Computed values

At the r²SCAN level, As substituting for O in beta-Ga2O3 (space group C2/m, No. 12) (4i Wyckoff site, 3 Ga neighbours, mean distance 1.87 Å) (remark: a lower state may be missing) shows a unpaired electrons (charge +5) of 0.0.

At the r²SCAN level, Cr in an interstitial position in InAlP2 (space group P-4m2, No. 115) (remark: a lower state may be missing) shows a unpaired electrons (charge +2) of 4, a unpaired electrons (charge +1) of 5, a local moment on the Cr atom (charge +2, in its PAW sphere) of 3.13 μB and a local moment on the Cr atom (charge +1, in its PAW sphere) of 3.45 μB.

According to r²SCAN, Mn substituting for Cd in zincblende CdS has a unpaired electrons (charge 0) of 5 and a local moment on the Mn atom (charge 0, in its PAW sphere) of 4.38 μB.

At the r²SCAN level, F in an interstitial position in HfZrO4 (space group P-1, No. 2) (alloy with an ordered atomic arrangement) (remark: a lower state may be missing; the spin is unsure) shows a unpaired electrons (charge -1) of 0.0.

At the r²SCAN level, Ba substituting for Al in Al8SbAs7 (space group F-43m, No. 216) (ordered-alloy host, Wyckoff position 16e, coordinated by 4 As atoms (mean bond length 2.48 Å)) shows a unpaired electrons (charge 0) of 1, a unpaired electrons (charge -1) of 0.0 and a local moment on the Ba atom (charge 0, in its PAW sphere) of 0.04 μB.

At the r²SCAN level, P substituting for S in Zn4SeS3 (space group P-43m, No. 215) (alloy with an ordered atomic arrangement) (remark: the spin is unsure) shows a unpaired electrons (charge 0) of 1 and a unpaired electrons (charge -1) of 0.0.

At the r²SCAN level, Ni substituting for Zn in MgZn3Se4 (space group P-43m, No. 215) (alloy with an ordered atomic arrangement) shows a unpaired electrons (charge +1) of 3, a unpaired electrons (charge 0) of 2, a unpaired electrons (charge -1) of 1, a local moment on the Ni atom (charge +1, in its PAW sphere) of 1.51 μB, a local moment on the Ni atom (charge 0, in its PAW sphere) of 1.46 μB and a local moment on the Ni atom (charge -1, in its PAW sphere) of 0.90 μB.

At the r2SCAN+rVV10 level, Sn on As's site in Al4Sb3As (space group P-43m) (an ordered alloy) shows a unpaired electrons (charge 0) of 1, a unpaired electrons (charge -1) of 0.0 and a local moment on the Sn atom (charge 0, in its PAW sphere) of 0.15 μB.

At the r²SCAN level, Ru substituting for Ga in luzonite Ga3AlAs4 (alloy with an ordered atomic arrangement) (remark: the spin is unsure) shows a unpaired electrons (charge +1) of 0.0, a unpaired electrons (charge 0) of 1, a unpaired electrons (charge -2) of 3, a local moment on the Ru atom (charge 0, in its PAW sphere) of 0.56 μB and a local moment on the Ru atom (charge -2, in its PAW sphere) of 1.73 μB.

According to r2SCAN+rVV10, Mn in an interstitial position in γ-InSe (remark: a lower state may be missing) has a unpaired electrons (charge +2) of 5, a unpaired electrons (charge +1) of 4, a unpaired electrons (charge 0) of 5, a local moment on the Mn atom (charge +2, in its PAW sphere) of 4.43 μB, a local moment on the Mn atom (charge +1, in its PAW sphere) of 4.25 μB and a local moment on the Mn atom (charge 0, in its PAW sphere) of 4.35 μB.

At the r2SCAN+rVV10 level, interstitial N in rhombohedral Bi2Te3 (space group R-3m) (remark: the spin is unsure; a lower state may be missing) shows a unpaired electrons (charge 0) of 1, a unpaired electrons (charge -1) of 0.0 and a local moment on the N atom (charge 0, in its PAW sphere) of 0.10 μB.

According to r²SCAN, Co on In's site in InAl3P4 (space group P-43m) (an ordered alloy) has a unpaired electrons (charge +1) of 1, a unpaired electrons (charge -1) of 3, a local moment on the Co atom (charge +1, in its PAW sphere) of 1.06 μB and a local moment on the Co atom (charge -1, in its PAW sphere) of 2.22 μB.

At the r2SCAN+rVV10 level, Ga substituting for Zn in MgZnSe2 (space group P-4m2, No. 115) (alloy with an ordered atomic arrangement) shows a unpaired electrons (charge +1) of 0.0 and a unpaired electrons (charge 0) of 1.

At the r2SCAN+rVV10 level, Hf on Cd's site in Mg3CdTe4 (space group P-43m) (an ordered alloy) (remark: the spin is unsure) shows a unpaired electrons (charge +2) of 0.0, a unpaired electrons (charge +1) of 1, a unpaired electrons (charge 0) of 2, a local moment on the Hf atom (charge +1, in its PAW sphere) of 0.64 μB and a local moment on the Hf atom (charge 0, in its PAW sphere) of 1.15 μB.

At the r²SCAN level, Li substituting for Al in Al7BN8 (space group Cm, No. 8) (ordered compound, not a random alloy, Wyckoff site 4b, 4 × N at d_avg = 1.90 Å) shows a unpaired electrons (charge +1) of 1 and a unpaired electrons (charge 0) of 0.0.

According to r2SCAN+rVV10, Cr substituting for Bi in rhombohedral Bi2Se3 (space group R-3m, No. 166) has a unpaired electrons (charge 0) of 3 and a local moment on the Cr atom (charge 0, in its PAW sphere) of 2.86 μB.

At the r²SCAN level, Ta substituting for Al in GaAl3P4 (space group P-43m, No. 215) (alloy with an ordered atomic arrangement) (remark: the spin is unsure) shows a unpaired electrons (charge +2) of 0.0, a unpaired electrons (charge +1) of 1, a unpaired electrons (charge 0) of 2, a local moment on the Ta atom (charge +1, in its PAW sphere) of 0.59 μB and a local moment on the Ta atom (charge 0, in its PAW sphere) of 1.14 μB.

According to r2SCAN+rVV10, Zr substituting for Ge in Ge4SeS3 (space group P-1, No. 2) (ordered alloy, 2i site coordinated by 2 S and 1 Se, mean distance 2.48 Å) (remark: the spin is unsure) has a unpaired electrons (charge +2) of 0.0, a unpaired electrons (charge +1) of 1 and a local moment on the Zr atom (charge +1, in its PAW sphere) of 0.54 μB.

According to r2SCAN+rVV10, vanadium substituting for Mo in 2H-MoSe2 (space group P6_3/mmc, No. 194) has a unpaired electrons (charge 0) of 1, a unpaired electrons (charge -1) of 0.0 and a local moment on the V atom (charge 0, in its PAW sphere) of 0.33 μB.

At the r²SCAN level, Ti substituting for Cu in cuprite (Cu2O) (remark: the spin is unsure) shows a unpaired electrons (charge 0) of 1 and a local moment on the Ti atom (charge 0, in its PAW sphere) of 0.57 μB.

At the r²SCAN level, K substituting for Mg in MgZn7Se8 (space group F-43m, No. 216) (alloy with an ordered atomic arrangement) shows a unpaired electrons (charge +1) of 0.0, a unpaired electrons (charge 0) of 1 and a unpaired electrons (charge -1) of 0.0.

According to r²SCAN, Sb substituting for C in Si2CN4 (space group Aea2, No. 41) has a unpaired electrons (charge +1) of 0.0, a unpaired electrons (charge 0) of 1, a unpaired electrons (charge -1) of 0.0, a unpaired electrons (charge -2) of 1, a unpaired electrons (charge -3) of 0.0 and a local moment on the Sb atom (charge -2, in its PAW sphere) of 0.27 μB.

At the r2SCAN+rVV10 level, vanadium substituting for Ga in GaSb shows a unpaired electrons (charge 0) of 2, a unpaired electrons (charge -1) of 3, a local moment on the V atom (charge 0, in its PAW sphere) of 2.14 μB and a local moment on the V atom (charge -1, in its PAW sphere) of 2.42 μB.

At the r²SCAN level, Mo in an interstitial position in rhombohedral BaTiO3 (space group R3m, No. 160) (remark: the spin is unsure; a lower state may be missing) shows a unpaired electrons (charge +2) of 4, a unpaired electrons (charge +1) of 3, a local moment on the Mo atom (charge +2, in its PAW sphere) of 2.73 μB and a local moment on the Mo atom (charge +1, in its PAW sphere) of 2.48 μB.